1. ordered Sr₀.₅Ca₀.₅P in P6̄2m, no. 189: r2SCAN+rVV10 phosphorus 3p occupation number per atom 4.5, centroid of the occupied P 3p PDOS (E_VBM = 0) -2.39 eV
2. Bi2InSe4 in R-3m: r2SCAN+rVV10 bismuth 6s occupation number per atom 2.0, occupied Bi 6s band center relative to the Fermi level -11.24 eV, bismuth 6p occupation number per atom 2.4, indium 5s occupation number per atom 1.3, occupied In 5s band center relative to the Fermi level -4.97 eV, indium 5p occupation number per atom 1.4
3. Ni-Cu compound NiCu in Pnma, no. 62: r2SCAN nickel 3d occupation number per atom 8.9, occupied Ni 3d band center relative to the Fermi level -1.88 eV, copper 3d occupation number per atom 9.8, occupied Cu 3d band center relative to the Fermi level -3.04 eV
4. Y-Ni-In compound YNiIn in Pnma, no. 62: r2SCAN yttrium 4d occupation number per atom 2.1, occupied Y 4d band center relative to the Fermi level -2.20 eV, nickel 3d occupation number per atom 8.9, occupied Ni 3d band center relative to the Fermi level -1.77 eV, indium 5s occupation number per atom 1.2, occupied In 5s band center relative to the Fermi level -6.12 eV
5. Sr₂Rh₃PdSb₄ (strontium rhodium palladium antimonide) in P4̄m2, no. 115: r2SCAN rhodium 4d occupation number per atom 8.6, occupied Rh 4d band center relative to the Fermi level -2.49 eV, palladium 4d occupation number per atom 9.4, occupied Pd 4d band center relative to the Fermi level -3.35 eV, antimony 5s occupation number per atom 1.6, occupied Sb 5s band center relative to the Fermi level -10.00 eV
6. Cu₂CdGeTe₂S₂ in C2, no. 5: r2SCAN copper 3d occupation number per atom 9.8, centroid of the occupied Cu 3d PDOS (E_VBM = 0) -2.11 eV, cadmium 4d occupation number per atom 10, centroid of the occupied Cd 4d PDOS (E_VBM = 0) -9.09 eV, germanium 4s occupation number per atom 1.4, centroid of the occupied Ge 4s PDOS (E_VBM = 0) -10.03 eV
7. Cs₂Li₂BaI₆ (cesium lithium barium iodide) in C2/m, no. 12: r2SCAN+rVV10 cesium 5p occupation number per atom 6.0, centroid of the occupied Cs 5p PDOS (E_VBM = 0) -7.17 eV, barium 5p occupation number per atom 6.0, centroid of the occupied Ba 5p PDOS (E_VBM = 0) -11.98 eV, iodine 5p occupation number per atom 5.7, centroid of the occupied I 5p PDOS (E_VBM = 0) -0.84 eV
8. TlRe3Se4Cl2 in P-1: r2SCAN+rVV10 thallium 6s occupation number per atom 1.9, centroid of the occupied Tl 6s PDOS (E_VBM = 0) -4.42 eV, thallium 6p occupation number per atom 0.8, rhenium 5d occupation number per atom 5.6, centroid of the occupied Re 5d PDOS (E_VBM = 0) -2.95 eV, selenium 4p occupation number per atom 4.3
9. Sc-Ga compound ScGa₄ in Imma, no. 74: r2SCAN scandium 3d occupation number per atom 2.0, occupied Sc 3d band center relative to the Fermi level -2.29 eV, gallium 4s occupation number per atom 1.1, occupied Ga 4s band center relative to the Fermi level -6.35 eV, gallium 4p occupation number per atom 2.1, occupied Ga 4p band center relative to the Fermi level -4.17 eV
10. Sr-Pt-Al compound SrPtAl₁₁ in C2/m, no. 12: r2SCAN platinum 5d occupation number per atom 9.0, occupied Pt 5d band center relative to the Fermi level -4.83 eV, aluminum 3p occupation number per atom 2.2, occupied Al 3p band center relative to the Fermi level -4.27 eV
11. Y-Mg-Rh-Zn compound Y₃Mg₃Rh₂Zn in P6̄2m, no. 189: r2SCAN yttrium 4d occupation number per atom 2.2, occupied Y 4d band center relative to the Fermi level -2.01 eV, rhodium 4d occupation number per atom 8.6, occupied Rh 4d band center relative to the Fermi level -2.27 eV, zinc 3d occupation number per atom 10, occupied Zn 3d band center relative to the Fermi level -7.59 eV
12. SrZrSi₂O₇ in C2, no. 5: r2SCAN zirconium 4d occupation number per atom 1.7, centroid of the occupied Zr 4d PDOS (E_VBM = 0) -3.19 eV, silicon 3p occupation number per atom 0.9, centroid of the occupied Si 3p PDOS (E_VBM = 0) -3.93 eV, oxygen 2p occupation number per atom 5.1, centroid of the occupied O 2p PDOS (E_VBM = 0) -2.27 eV
13. KBiZn₄O₇ (potassium bismuth zinc oxide) in P6₃mc, no. 186: r2SCAN zinc 3d occupation number per atom 9.9, centroid of the occupied Zn 3d PDOS (E_VBM = 0) -4.37 eV, oxygen 2p occupation number per atom 5.2, centroid of the occupied O 2p PDOS (E_VBM = 0) -2.44 eV
14. Ca-Ir-Sn compound CaIrSn in Pnma, no. 62: r2SCAN iridium 5d occupation number per atom 8.4, occupied Ir 5d band center relative to the Fermi level -2.23 eV, tin 5s occupation number per atom 1.5, occupied Sn 5s band center relative to the Fermi level -7.86 eV, tin 5p occupation number per atom 3.0, occupied Sn 5p band center relative to the Fermi level -3.20 eV
15. RhPdCuGe (rhodium palladium copper germanide) in F4̄3m, no. 216: r2SCAN rhodium 4d occupation number per atom 8.5, occupied Rh 4d band center relative to the Fermi level -2.91 eV, palladium 4d occupation number per atom 9.3, occupied Pd 4d band center relative to the Fermi level -3.95 eV, copper 3d occupation number per atom 9.8, occupied Cu 3d band center relative to the Fermi level -2.85 eV
16. CoNb₂(P₂O₇)₃ in P2₁/c, no. 14: r2SCAN+U oxygen 2p occupation number per atom 4.9, centroid of the occupied O 2p PDOS (E_VBM = 0) -4.53 eV
17. Mg-Au-Ga compound MgAuGa₅ in P4/mmm, no. 123: r2SCAN gold 5d occupation number per atom 9.5, occupied Au 5d band center relative to the Fermi level -5.93 eV, gallium 4s occupation number per atom 1.3, occupied Ga 4s band center relative to the Fermi level -5.99 eV, gallium 4p occupation number per atom 2.1, occupied Ga 4p band center relative to the Fermi level -4.09 eV
18. Ti₂TaSb (titanium tantalum antimonide) in Ama2, no. 40: r2SCAN titanium 3d occupation number per atom 3.0, occupied Ti 3d band center relative to the Fermi level -1.51 eV, tantalum 5d occupation number per atom 4.3, occupied Ta 5d band center relative to the Fermi level -1.88 eV, antimony 5s occupation number per atom 1.4, occupied Sb 5s band center relative to the Fermi level -10.83 eV
19. La-Pd-Sn compound LaPd₉Sn₂ in P4/mmm, no. 123: r2SCAN lanthanum 5d occupation number per atom 2.2, occupied La 5d band center relative to the Fermi level -3.00 eV, lanthanum 4f occupation number per atom 0.3, occupied La 4f band center relative to the Fermi level -2.56 eV, palladium 4d occupation number per atom 9.3, occupied Pd 4d band center relative to the Fermi level -2.85 eV
20. Hf-Nb-Al compound HfNbAl in Imma, no. 74: r2SCAN hafnium 5d occupation number per atom 2.8, occupied Hf 5d band center relative to the Fermi level -1.57 eV, niobium 4d occupation number per atom 4.4, occupied Nb 4d band center relative to the Fermi level -1.82 eV, aluminum 3p occupation number per atom 2.3, occupied Al 3p band center relative to the Fermi level -2.70 eV
21. C16H18S2 in P-1: r2SCAN+rVV10 carbon 2p occupation number per atom 3.1, hydrogen 1s occupation number per atom 0.7, centroid of the occupied H 1s PDOS (E_VBM = 0) -5.86 eV, sulfur 3p occupation number per atom 4.1, centroid of the occupied S 3p PDOS (E_VBM = 0) -2.97 eV
22. Ba₂Ca₂Ni₃C₅ (barium calcium nickel carbide) in C2/m, no. 12: r2SCAN barium 5p occupation number per atom 6.0, occupied Ba 5p band center relative to the Fermi level -14.26 eV, nickel 3d occupation number per atom 8.8, occupied Ni 3d band center relative to the Fermi level -2.04 eV, carbon 2p occupation number per atom 3.5, occupied C 2p band center relative to the Fermi level -4.80 eV
23. Ca-In compound Ca₃In₈ in C2/m, no. 12: r2SCAN indium 5s occupation number per atom 1.2, occupied In 5s band center relative to the Fermi level -5.72 eV, indium 5p occupation number per atom 2.3, occupied In 5p band center relative to the Fermi level -2.94 eV
24. CrSeCl in P3m1, no. 156: r2SCAN+rVV10 chromium 3d occupation number per atom 4.7, centroid of the occupied Cr 3d PDOS (E_VBM = 0) -1.64 eV, selenium 4p occupation number per atom 4.5, centroid of the occupied Se 4p PDOS (E_VBM = 0) -1.90 eV, chlorine 3p occupation number per atom 5.4, centroid of the occupied Cl 3p PDOS (E_VBM = 0) -3.95 eV